Sc₃MgO in Pm3̄m, cubic by SevenNet-l3i5 (machine-learned potential) → E_f -1.35 eV per atom
BaZnS₂ in R3̄m, rhombohedral by PET-OMat-S (machine-learned potential) → E_f -1.29 eV per atom
AlBAs₂ in P4̄m2, tetragonal, (100)-plane biaxial strain: -2% by hybrid DFT (HSE06) → calculated energy gap 0.97 eV
Rh₂SbAsSe₂ in P2₁, monoclinic by optB86b-vdW (remark: doubtful: it includes the strain energy of another functional's geometry) → alloy formation enthalpy from the P213 parent compounds RhSbSe and RhAsSe 23.01 meV/atom